Within HSE06 on r2SCAN geometries, an In atom (bonded to 5 O; 2.55 Å from the defect) at interstitial H (charge -1; as H on metal; nearest metals Zn at 1.6 Å, In at 2.3 Å, In at 2.6 Å, Zn at 3.7 Å and Ga at 3.7 Å) in a-In–Ga–Zn–O with cation ratio In:Ga:Zn = 3:1:1 (remark: such values missed their lab check, which had only other elements; a learned potential made the glass; usually not the lowest form at this charge; includes a lasting rearrangement of the glass) is found to have a QCC C_Q for In-115 of -289 MHz.
An In atom (bonded to 5 O and 1 H; to 6 O without the defect; 2.12 Å from the defect) at an O vacancy holding one H (charge +1; as H on metal; the missing O was bonded to 4 In; nearest metals In at 2.2 Å, In at 2.3 Å, In at 2.3 Å, In at 2.4 Å and In at 3.6 Å) in amorphous In-Ga oxide (In:Ga = 3:1) was studied in r²SCAN (remark: such values missed their lab check, which had only other elements; a learned potential made the glass; the sign means little, as η is near 1), where its QCC C_Q for In-115 equals -245 MHz and its EFG asymmetry parameter η equals 0.91.
Within LAK on r2SCAN geometries, an In atom (bonded to 5 O; 3.47 Å from the defect) at an O vacancy (charge 0; the missing O was bonded to 1 In, 1 Ga and 1 Zn; nearest metals In at 1.8 Å, Ga at 2.0 Å, Zn at 2.2 Å, In at 3.3 Å and In at 3.5 Å) in a-In–Ga–Zn–O with cation ratio In:Ga:Zn = 2:3:1 (remark: such values missed their lab check, which had only other elements; a learned potential made the glass; includes a lasting rearrangement of the glass) is found to have a QCC C_Q for In-115 of 189 MHz.
Within r²SCAN, an In atom (bonded to 4 O and 2 H; to 5 O without the defect; 1.83 Å from the defect) at an O vacancy holding two H (charge 0; as two H on metals; the missing O was bonded to 2 In and 2 Zn; nearest metals Zn at 2.1 Å, Zn at 2.1 Å, In at 2.2 Å, In at 2.8 Å and Zn at 3.2 Å) in amorphous In-Zn mixed oxide with a molar In-to-Zn ratio of 1:5 (remark: such values missed their lab check, which had only other elements; a learned potential made the glass) is found to have a QCC C_Q for In-115 of 303 MHz and an EFG asymmetry parameter η of 0.23.
An In atom (bonded to 6 O; 3.79 Å from the defect) at interstitial H (charge -1; as H on metal; nearest metals Zn at 1.7 Å, In at 1.8 Å, In at 2.8 Å, In at 2.8 Å and Ga at 3.4 Å) in amorphous In-Ga-Zn oxide (In:Ga:Zn = 3:1:2) was studied in r²SCAN (remark: such values missed their lab check, which had only other elements; a learned potential made the glass; usually not the lowest form at this charge), where its QCC C_Q for In-115 equals 211 MHz and its EFG asymmetry parameter η equals 0.33.
An In atom (with a share of the trapped electrons; neighbours O at 2.14, 2.23 and 2.45 Å; H at 1.97 Å; nearest metal In at 3.24 Å; 1.52 Å from the defect) at an O vacancy with one H 3.1 Å away (charge -1; as H on metal; the missing O was bonded to 3 In; the metals nearest to the vacant site are In at 1.5 Å, In at 2.1 Å, In at 2.4 Å, Zn at 2.4 Å and In at 3.6 Å) in amorphous In-Zn mixed oxide with a molar In-to-Zn ratio of 2:1 was studied in HSE06 on r2SCAN geometries (remark: such values missed their lab check, which had only other elements; a learned potential made the glass; it may ionize in a larger cell; metals trap two of the electrons, and in HSE06 such forms are almost never as stable as charge +1; includes a lasting rearrangement of the glass), where its QCC C_Q for In-115 equals 191 MHz and its EFG asymmetry parameter η equals 0.55.
Within LAK on r2SCAN geometries, an In atom (bonded to 5 O; to 6 O without the defect; 2.17 Å from the defect) at an O vacancy (charge +2; the missing O was bonded to 4 In; nearest metals In at 2.2 Å, In at 2.4 Å, In at 2.5 Å, In at 2.7 Å and In at 3.6 Å) in amorphous In-Ga-Zn oxide (In:Ga:Zn = 4:1:1) (remark: such values missed their lab check, which had only other elements; a learned potential made the glass) is found to have a QCC C_Q for In-115 of 298 MHz.
Within r²SCAN, an In atom (neighbours O at 2.05, 2.17, 2.17 and 2.28 Å; H at 1.77 Å; nearest metal Zn at 2.99 Å; 1.77 Å from the defect) at an O vacancy with one H 2.2 Å away (charge -1; as H on metal; the missing O was bonded to 3 In and 1 Ga; the metals nearest to the vacant site are Ga at 1.6 Å, In at 2.2 Å, In at 2.5 Å, In at 2.5 Å and Ga at 3.4 Å) in a-In–Ga–Zn–O with cation ratio In:Ga:Zn = 2:1:2 (remark: such values missed their lab check, which had only other elements; a learned potential made the glass; it may ionize in a larger cell; metals trap two of the electrons, and in HSE06 such forms are almost never as stable as charge +1; the sign means little, as η is near 1) is found to have a QCC C_Q for In-115 of -195 MHz and an EFG asymmetry parameter η of 0.97.
An In atom (bonded to 5 O at 2.03 to 2.23 Å) in amorphous In-Ga oxide (In:Ga = 1:1) (defect-free, quenched sample 5) was studied in r²SCAN (remark: such values missed their lab check, which had only other elements; a learned potential made the glass), where its QCC C_Q for In-115 equals -125 MHz and its EFG asymmetry parameter η equals 0.26.
An In atom (with a share of the trapped electrons; neighbours O at 2.06, 2.06, 2.15 and 2.41 Å; nearest metal In at 2.83 Å; 4.22 Å from the defect) at interstitial H (charge -1; as a hydroxyl; nearest metals In at 2.6 Å, In at 3.0 Å, In at 3.0 Å, In at 3.3 Å and In at 3.3 Å) in amorphous In-Zn oxide (In:Zn = 5:1) was studied in HSE06 on r2SCAN geometries (remark: such values missed their lab check, which had only other elements; a learned potential made the glass; the structure isn't a minimum in HSE06; it may ionize in a larger cell; metals trap two of the electrons, and in HSE06 such forms are almost never as stable as charge +1; includes a lasting rearrangement of the glass), where its QCC C_Q for In-115 equals 215 MHz and its EFG asymmetry parameter η equals 0.51.
An In atom (bonded to 5 O at 2.06 to 2.25 Å) in In<sub>2</sub>O<sub>3</sub> (amorphous) (non-defective cell, melt-quench realization 5) was studied in HSE06 on r2SCAN geometries (remark: such values missed their lab check, which had only other elements; a learned potential made the glass), where its QCC C_Q for In-115 equals 256 MHz.
An In atom (bonded to 6 O at 2.11 to 2.53 Å) in amorphous In-Ga-Zn oxide (In:Ga:Zn = 3:2:1) (defect-free, quenched sample 4) was studied in HSE06 on r2SCAN geometries (remark: such values missed their lab check, which had only other elements; a learned potential made the glass), where its QCC C_Q for In-115 equals 201 MHz.